compound, symmetry, case, theory, result
CN5Zr6, P2/m, "neutral C on the N site (site 2 of 3), 24-atom supercell", PBEsol, density of states within about 0.4 eV of the Fermi level 0.266 states/eV per atom
MoP4Ta2W, Amm2, "P-site O (next to 1 Mo, 4 Ta and 1 W), 1 out of 12", r²SCAN, substitution energy -0.12 eV